optB86b-vdW on r2SCAN geometries predicts that Bi replacing Ru in Al3 Ru2 in I4/mmm (chemical potentials bounded by the elemental phases or spontaneous vacancy formation, competing compounds not considered) (remark: not checked against measurements) has a solution energy of Bi under Ru-rich conditions, relative to bulk Bi of 4.20 eV and a solution energy of Bi under Al-rich conditions, relative to bulk Bi of 2.52 eV.

r2SCAN molecular dynamics predicts that the recoil ejection of TiO from the surface of initially bare TiN(100), then modified (N replaced by 2 O: 11.2 per nm²) (kick along the outward normal to the group TiO as a whole with ligands that it shared with its neighbours, which has 4 Ti-O and 2 O-Ti bonds to the surface and whose Ti lies 0.44 Å below the highest atom, 0.71 nm² cell at 0 K, one trajectory after a recoil of 11.08 eV) has a sum of the sphere-projected local magnetic moments on the TiO at 9.19 fs of 0.71 μ_B, a sum of the sphere-projected local magnetic moments on the TiO at 19.46 fs of 0.80 μ_B, a sum of the sphere-projected local magnetic moments on the TiO at 30.88 fs of 0.88 μ_B, a sum of the sphere-projected local magnetic moments on the TiO at 44.63 fs of 0.92 μ_B, a sum of the sphere-projected local magnetic moments on the TiO at 61.09 fs of 1.06 μ_B and a sum of the sphere-projected local magnetic moments on the TiO at 83.55 fs of 1.08 μ_B.

rev-vdW-DF2//r2SCAN+rVV10 gives the etch step (*Si)2(*SiF)GeF + HF(g) → (*Si)2GeF2 + *SiHF (HF breaking the Ge-Si dimer bond; Ge in place of the reacting Si atom) on (2×1) Si(100) with F on every dimer atom, one each (surface area of 1.18 nm² per cell) (remark: not checked against measurements) an initial-state adsorption energy E_ads (negative values indicate binding) of -0.50 eV.

r2SCAN+rVV10 with HSE06 band edges gives Sc replacing Al in ordered Ga0.5Al0.5Sb in P-4m2 (ordered alloy) an only stable charge state of 0.00 e.

rev-vdW-DF2 predicts that the reaction Si3H8* → SiH3SiH2SiH2* + H* on Ni/Si-terminated NiSi(111) precovered with 2.6 PF3 per nm² (1.16 nm² cell) (remark: this method missed its lab check on clean surfaces' barriers; any barrier to entering the layer is left out) has an Ea,app (from the gas-phase reactant) of -0.25 eV.

ωB97M-V//r2SCAN+rVV10 gives InMe3 adsorbed on fluorinated wurtzite ZnO(0001), with 5.6 bridging F per nm² (coverage 0.92 per nm², intact) (remark: not checked against measurements; the slab has an unscreened polarization field; at best metastable, as a reacted form is lower in r2SCAN+rVV10; a bond of the surface opens) an E_ads (negative for stable adsorption) of -1.34 eV.

optB88-vdW on rev-vdW-DF2 geometries predicts that an ordered monolayer of the phosphonic acid C12H27O3P (R-PO(OH)2 → RPO3H* + ½ H2, R = dodecyl) on clean palladium (111) surface (surface density 4.36 molecules per nm², 2 in each cell) (remark: not checked against measurements; r2SCAN+rVV10's magnetism here may be an artefact; noisy by about 0.05 eV) has a work function of the bare surface of 5.57 eV.

DFT (r2SCAN) predicts that an O atom (bonded to 3 In and 1 Ga; 2.95 Å from the defect) at an O vacancy with one H 3.4 Å away (charge -1; as H on metal; the missing O was bonded to 2 Ga and 2 Zn; the metals nearest to the vacant site are Zn at 1.3 Å, Zn at 1.6 Å, Ga at 2.3 Å, In at 2.8 Å and Ga at 3.2 Å) in a-InGaZnO4 (cooling rate 3 K/ps) (remark: such values missed their lab check; a learned potential made the glass; it may ionize in a larger cell; metals trap two of the electrons, and in HSE06 such forms are almost never as stable as charge +1) has a ¹⁷O QCC (C_Q) of -2.54 MHz and an asymmetry parameter of the nuclear quadrupole interaction of 0.77.

rev-vdW-DF2 predicts that SiH3SiH2 adsorbate on Co/Si-terminated CoSi(100) with a preadsorbed iPr-amd density of 1.3 nm⁻² (1.56 nm² cell, iPr-amd: N,N'-diisopropylacetamidinate) has a nearest-neighbour Si_ads–Co_surf distance of 2.28 Å, a minimum Si-Si bond length between adsorbate and surface of 2.75 Å, a nearest-neighbour H_ads–Co_surf distance of 1.54 Å, a d_max(Si-H) within the adsorbate of 1.80 Å and a Si–Si bond length in the adsorbate of 2.41 Å.

r2SCAN ΔSCF on r2SCAN+rVV10 geometries predicts that a Si atom (in Cl3Si; bonded to 3 Cl, and to 2 O of the surface) of reacted SiCl4 (split into Cl3Si (on Hf and O) and Cl (with no bond to the surface)) on hydroxylated m-HfO2(-111) surface with terminal OH, bridging OH and H2O coverages of 2.3, 2.3 and 2.3 nm⁻² (coverage 0.76 × 10¹⁴ cm⁻²) (remark: its lab check passed, but had no case like this; other products may be lower) has an EB(Si 2p3/2) (adsorbate-free surface E_vac = 0, calibrated to one experimental line) of 107.43 eV.

rev-vdW-DF2 predicts that HI adsorbed on Ru(0001) already carrying 6.9 Cl adatoms per square nanometre (in-plane cell area 1.02 nm²) (remark: this method missed its lab check on clean surfaces) has an adsorption energy (negative values indicate binding) of -0.29 eV.

transition-state theory on RPBE//r2SCAN+rVV10 gives the reaction O-Co(C5H5)* + H2O → O-Co(OH)* + CpH (co-reactant's ligand exchange; following O-H* + CoCp2 → O-Co(C5H5)* + CpH; the grafted Co is bonded to one O and two OH of the surface) on α-Al2O3(0001), hydroxylated, 15.3 bridging OH groups/nm² (A = 1.37 nm² per surface cell) (remark: r2SCAN+rVV10 missed its lab check on barriers; a higher saddle may lie on the way; the reference surface isn't in its lowest form; the reference surface relaxed to a lower form; the surface rearranged as it relaxed) a log10 of the reaction rate per free site in s⁻¹ from the gas at 1 Torr and 100 °C of -10.6, a log10 of the reaction rate per free site in s⁻¹ from the gas at 1 Torr and 200 °C of -8.0, a log10 of the reaction rate per free site in s⁻¹ from the gas at 1 Torr and 300 °C of -6.2, a log10 of the reaction rate per free site in s⁻¹ from the gas at 1 Torr and 400 °C of -5.0, a log₁₀ of the first-order rate constant for reaction from the adsorbed state, in s⁻¹, at 100 °C of -2.5 and a log₁₀ of the first-order rate constant for reaction from the adsorbed state, in s⁻¹, at 200 °C of 0.6.